DFT results

Formula; Space group; System; Method; Remark; Result
Au5Sn; R32; In substituting for Sn, 1 in 4; r2SCAN+rVV10; doubtful; substitution energy E_sub -0.4 eV
monoclinic Hf₂TaTe₆; C2/m; -; r²SCAN; -; electronic DOS in a window of about ±0.4 eV centered on the Fermi energy 0.418 states/eV per atom
Sc2C3N6; C2/m; -; DD-r2SCANH; -; "calculated widest DOS gap near the Fermi level E_F 3.379 eV; calculated E_LUMO − E_HOMO 3.379 eV"
rhombohedral Zr₃Ti₃Ir₂; R32; -; r²SCAN; -; electronic DOS in a window of about ±0.4 eV centered on the Fermi energy 1.143 states/eV per atom
rhombohedral tantalum disulphide (TaS₂); R3̄m; Ru_Ta, x_Ru = 25%; PBEsol+DMFT; -; "largest persistent d-electron local moment in the paramagnet 0.668 Bohr magnetons; max. d-shell μ_inst 1.589 Bohr magnetons"
anticotunnite dimagnesium silicide; -; (0 0 1) surface plane, 8.0 Å thin film; r2SCAN+D4; -; work function 3.5 eV
orthorhombic Ir₃Ni₃GeSi₅; Pmm2; -; GGA-PBEsol; -; "reflectance at 589 nm 48.35 %; real refractive index (589 nm) 3.549; Im(ñ) at 589 nm 2.606; real refractive index (193 nm) 2.235; Im(ñ) at 193 nm 2.505"
zircon lutetium vanadate; -; Cd_V, sublattice concentration 1/6; HSE; -; substitution energy E_sub 13.3 eV
orthorhombic CaPdAs₂; Cmcm; (0 0 1) surface plane, 9.3 Å thin film; HSE; doubtful: it includes the strain energy of another functional's geometry; surface energy σ 0.6 J/m^2
Sn3Ge4; C2/m; (001) surface, 12.8 Å film, hydrogen-capped; LDA; -; ionisation energy 4.3 eV
Fe2CoAl; F-43m; -; optB88-vdW; -; net magnetic moment μ 1.2 μB per atom
monoclinic La₄N₂SSe₂; C2/m; (0 1 0) surface plane, 4.0 Å thin film; r²SCAN; -; ionisation energy 3.7 eV
orthorhombic NbRh; Pmma; (1 0 0) surface plane, 20.4 Å thin film; r²SCAN; -; surface energy σ 2.2 J/m^2
chalcopyrite cadmium tin diarsenide; -; Bi_Sn, sublattice concentration 1/8; GGA-PBEsol; -; substitution energy E_sub 1.1 eV
trigonal Pt₇Ni₂; P3̄1m; -; r²SCAN; -; "electronic DOS in a window of about ±0.2 eV centered on the Fermi energy 0.870 states/eV per atom; spin polarisation near the Fermi level -24.43 %; maximum spin magnetic moment on a single atom 1.224 Bohr magnetons"
CaAl4; I4/mmm; (100) surface, 6.4 Å film; MACE-MPA-0 (machine-learned potential); -; surface energy σ 0.9 J/m^2